DFT results

LiMnVF6 (P4_2nm), (110) plane strained biaxially by -1.5%
functional: r2SCAN meta-GGA
strain normal to the (110) plane: 0.839 %

rutile tin dioxide (P4_2/mnm), (110) plane strained biaxially by +2.4%
functional: GGA-PBE
strain normal to the (110) plane: -0.820 %